DFT results

bare C54-TiSi2(001), N atom (bonded to 2 C and Ta; N-C 1.43 to 1.45 Å, N-Ta 2.04 Å; one of 4 alike) of intact adsorbed Ta(NMe2)5, coverage 0.64 per nm² by RPBE ΔSCF on r2SCAN+rVV10 geometries (remark: not checked against measurements; the thin slab distorts; the surface is metastable, as it has a lower form; at best metastable, as a reacted form is lower; the hole is probably overscreened in this small cell) => core-level N 1s binding-energy shift (relative to N bonded to 2 C and Ta in gaseous Ta(NMe2)5, a mean over 4 such atoms, after adding the adsorbate-free surface's work function) -0.55 eV
elementary step Si3H8* → SiH3SiHSiH3* + H* on the Si termination of CoSi2(111) at 9.0 nm⁻² Cl precoverage, A = 1.12 nm² by RPBE//rev-vdW-DF2 (remark: the surface itself rearranges; the layer rearranges into a higher form than its reference, and a lower one may exist; may include a further rebuilding of the surface; the reactant is unbound in this method, so this means little) => activation energy from the adsorbed reactant 3.48 eV
cubic gallium phosphide, pair made of a Mg-on-Ga substitution and a missing P atom, charge +1, spin 1/2, about C3v symmetry, nucleus: P with 4 Ga at 2.32 to 2.39 Å, 2.32 Å from the atom with the most spin, mean of 3 alike by r2SCAN on HSE06 geometries (remark: this charge is never the stable one) => Voronoi spin population of the atom 0.018 electrons
Si at the Rh(111)/Ti(0001) coincidence interface, 1 solute per 1.00 nm², 16:13 surface unit cell match, twist angle 13.9°, Ti strain 1.6% and 1.6% by GGA-PBEsol (remark: the same calculation in r2SCAN missed its lab check; an idealized interface, with no sites tried inside the Ti; a lower structure may exist; the conductor would break within itself first) => free-surface minus interface segregation energy per solute atom (Rice-Wang, negative = embrittling), with the solute on the Ti fracture surface 1.03 eV
clean β-Si3N4(0001) surface, Si atom (bonded to H and 3 N, and to N of the surface) of intact adsorbed SiH(NMe2)3, adsorption density 0.67 nm⁻² by r2SCAN+rVV10 (remark: the surface is metastable, as it has a lower form; at best metastable, as a reacted form is lower) => Si–H bond length 1.47 Å, shortest Si–N bond length 1.74 Å, distance from Si to its farthest bonded N neighbor 1.91 Å, adsorbate–surface Si–N bond length 2.22 Å, height above the topmost non-hydrogen atom of the adsorbate-free surface 2.1 Å
amorphous indium gallium zinc oxide with an atomic ratio of In:Ga:Zn = 2:1:3, H atom (neighbours In at 1.89 Å (which has 4 O), In at 2.09 Å (5 O); nearest O at 2.65 and 2.69 Å) at an O vacancy holding two H (charge +2; as one H on metal and a hydroxyl; the missing O was bonded to 4 In; nearest metals In at 2.2 Å, In at 2.2 Å, In at 2.5 Å, Zn at 3.0 Å and In at 3.1 Å) by HSE06 on r2SCAN geometries (remark: such values missed their lab check, which had only other elements; a learned potential made the glass; includes a lasting rearrangement of the glass) => ²H quadrupole coupling constant C_Q 0.053 MHz, asymmetry parameter η of the electric field gradient tensor 0.08
ZnTe (zinc telluride) in F-43m, pair made of an Al-on-Zn substitution and a missing Te atom, charge +1, Cs symmetry, local vibrational mode: the highest of 4 by r²SCAN (remark: the structure may be metastable in r2SCAN) => fraction of the mode's kinetic energy localized on the defect's Al atom 0.82, squared amplitude of the normalized mass-weighted eigenvector on a Zn atom 2.60 Å from the defect Al 0.13, angular deviation from ⟨110⟩ of the motion of the aluminum atom in the defect 5 deg
unsupported 6-cation-layer Hf0.5Zr0.5O2 (-111) slab cleaved from the monoclinic P21/c phase, In-doped on Hf sites, 2 In and 1 O vacancy per 44 Å² cell, Hf and Zr alternating by plane, bare, dopants in the outermost cation layer by r2SCAN+rVV10 (remark: not checked against measurements) => average effective coordination number of In 5.35, average bond length d_avg at the In site 2.173 Å, average q_Bader(In) 1.92 e, In–In NN distance 3.36 Å, min. V_O–In spacing 2.18 Å, average change in the vectors between bonded atoms far from any dopant 0.00 Å